First-principles data

1. WS3 [P6/mmm], at 2 GPa: PBEsol volume strain ε_V -2.467 %